PBEsol gives BiSc3N4 (space group C2/m) a mean distance d_avg of the 6 nearest atoms from the Bi site of 2.465 Å. PBEsol predicts that ordered Ta0.25Nb0.75Bi (space group C2) has a mean distance d_avg of the 6 nearest atoms from the Bi site of 2.860 Å. r2SCAN gives Bi4O3S3 (space group P2/m) a mean distance d_avg of the 6 nearest atoms from the Bi site of 2.632 Å.